First-principles data

PBEsol ΔSCF on r²SCAN+rVV10 geometries predicts that a surface Co atom (bonded to 9 Co, and to B of the adsorbate; level with the adsorbate-free surface's top heavy atom; one of 3 alike) beside reacted BCl3 (split into BCl (on Co) and 2 × Cl (on Co)) on bare (0001)-oriented cobalt surface (adsorbed at an areal density of 1.19/nm²) (remark: its lab check passed, but had no case like this; its calibration, in a metal, may not carry over; other products may be lower; about the mean of a spin-split line) has a Co 2p3/2 binding energy (referenced to the Fermi level, calibrated to one measured line) of 778.22 eV. r²SCAN ΔSCF on r²SCAN+rVV10 geometries gives a surface Co atom (bonded to 7 Si, and to Al of the adsorbate; 0.6 Å below the adsorbate-free surface's top heavy atom; one of 2 alike) beside reacted AlHMe2 (split into CH3Al (on Co and Si), H (on Co and Si) and CH3 (on Si)) on CoSi2(111) (bare, Si-Co-Si termination) (adsorbed at an areal density of 0.91/nm²) (remark: its lab check passed, but had no case like this; its calibration, in a metal, may not carry over; other products may be lower) a Co 2p3/2 binding energy (referenced to the Fermi level, calibrated to one measured line) of 778.27 eV.